Simulation summary

* Al2O3 on In0.5Ga0.5As(110), model's 24 In atoms bonded to four As in the In0.5Ga0.5As in a stack: PBEsol on HSE06 geometries (remark: atoms' shifts narrowly missed their lab check; one small model of the interface; the alloy is an ordered stand-in) mean initial-state In 3d binding-energy shift (relative to the mean line inside the In0.5Ga0.5As) 0.01 eV, lowest initial-state In 3d binding-energy shift (relative to the mean line inside the In0.5Ga0.5As) -0.20 eV, highest initial-state In 3d binding-energy shift (relative to the mean line inside the In0.5Ga0.5As) 0.17 eV
* amorphous Al2O3 on amorphous InGaZn4O7, model's 6 In atoms bonded to six O in the amorphous InGaZn4O7 in a stack: PBEsol on HSE06 geometries (remark: atoms' shifts narrowly missed their lab check; one small model of the interface) mean initial-state In 3d binding-energy shift (relative to the mean line inside the amorphous InGaZn4O7) -0.16 eV, lowest initial-state In 3d binding-energy shift (relative to the mean line inside the amorphous InGaZn4O7) -0.71 eV, highest initial-state In 3d binding-energy shift (relative to the mean line inside the amorphous InGaZn4O7) 0.27 eV